Simulation summary

formula & symmetry & functional & remark & result \\
\hline
Ag$_2$CoCuSn$_2$ & Immm & PBEsol & not the ground state & electronic density of states near the Fermi level (within about 0.2 eV) 0.640 states/eV per atom; near-E$_F$ spin polarization -27.21 %; highest spin magnetic moment among all atomic sites 0.807 μB \\
CoRhZr$_2$ & Cmmm & AM05 & - & electronic density of states near the Fermi level (within about 0.2 eV) 0.907 states/eV per atom \\